First-principles data

When the (100) surface of Pd$_{3}$In$_{2}$As in Cmc2$_{1}$, orthorhombic (17.4 Å film) is calculated with DFT-HSE06 (remark: doubtful: the cells may differ in a second way, such as a distortion that only some of them made, so their differences needn't come from the stated change), the WF is 4.11 eV.

When the (100) surface of TiPdNiAu in I-4m2 (5.8 Å film) is calculated with r2SCAN+rVV10, the WF is 4.54 eV.

We ran DFT-r2SCAN on the (110) surface of Ca4Mg in I4/m (20.3 Å film) and found that its WF is 2.92 eV.

We ran optPBE-vdW on the (110) surface of MgSc$_{3}$Ru$_{2}$ in P4/mmm, tetragonal (4.5 Å film) and found that its WF is 3.91 eV.